Simulation summary

crystal & space group & theory & result \\
\hline
Al5O12Sc3 & Ia-3d, #230 & r2SCAN shifted to the HSE06 gap & long-wavelength refractive index 1.85; electronic part of the relative permittivity (εel) 3.41; index of refraction at 589 nm 1.87; V-number 50; lowest photon energy with direct absorption coefficient α_dir ≥ 1 μm⁻¹ 6.19 eV; calculated excess of the optical onset over the energy gap 0.34 eV \\
Cr5MoW4 & P4/mmm, #123 & DFT (r2SCAN) & interband contribution to ε2 at 3 eV 26; interband contribution to ε2 at 5 eV 23 \\
La2Pd3Sn4Ti & P-4m2, #115 & DFT (r2SCAN) & ρ 8.05 g/cm3 \\
Ag2Ga3 & P-3m1, #164 & DFT (r2SCAN) & calculated bandgap 0.00 eV \\